First-principles data

When HfSiC2 in P-4m2, #115 is calculated with LAK, the average volume per atom is 13.3 Å³ per atom.